- free-standing ZrO2 slab (parent phase: polar orthorhombic Pca21, orientation: (100), cation layers: 6), polar axis ∥ c, double-sided HCl adsorption at 1 per 26 Å² per face: HSE06 on r²SCAN+rVV10 geometries (remark: not checked against measurements) E_surf (mean of both faces, relative to the crystal and free HCl at 0 K) 0.53 J m-2, energy with respect to the bulk monoclinic (P21/c) phase and isolated HCl at 0 K 204.4 meV per cation, E(parent bulk) − E(monoclinic P21/c bulk) 62.7 meV per cation, ΔE per adsorbed HCl with respect to the clean film (negative when adsorption is favored) -1.356 eV
- M-phase (P21/c) Hf0.5Zr0.5O2 (010) film with 8 layers of metal ions and vacuum on both sides, alternately stacked hafnium and zirconium planes, uncoated: PBEsol on r²SCAN+rVV10 geometries (remark: not checked against measurements) E_surf (mean of both faces) 1.42 J m-2, E_rel (reference: bulk monoclinic P21/c) 293.2 meV per cation, absolute difference in E_vac between the top and bottom surfaces 0.02 eV
- a free-standing (100) film of 8 cation layers cut from tetragonal (P42/nmc) HfO2, indexed on a 3.6 × 3.6 × 5.2 Å cell, with 1 × (O replaced by 2 F) on each face per 37 Å² cell: HSE06 on r²SCAN+rVV10 geometries (remark: not checked against measurements; it may have no barrier to the lower form; only metastable) E_surf (mean of both faces, relative to the crystal and free HF and H2O at 0 K) 0.28 J m-2, E_rel w.r.t. bulk monoclinic P21/c, HF(g) and H2O(g) at 0 K 234.8 meV per cation, absolute difference in E_vac between the top and bottom surfaces 0.66 eV
- unsupported (001) nanosheet of 6 cation layers taken from the θ polymorph of Al2O3 (C2/m), 2×1 slab with H2O adsorbed on both sides, 3 per 34 Å² on each, indexed to a 11.8 × 2.9 × 5.6 Å cell: r²SCAN on r²SCAN+rVV10 geometries (remark: the same calculation in r2SCAN+rVV10 missed its lab check) E_surf (mean of both faces, relative to the crystal and free H2O at 0 K) -0.49 J m-2, ΔE per adsorbed H2O with respect to the clean film (negative when adsorption is favored) -2.131 eV